First-principles data

crystal  space group  method  density [g/cm³]  energy above competing phases [meV/atom]  cohesive energy [eV/atom]
monoclinic La2Lu4O9  C2/m  r2SCAN meta-GGA  8.72  87  7.11
Na2(N3)(OCN)  R3m  r2SCAN meta-GGA  1.91  134  4.55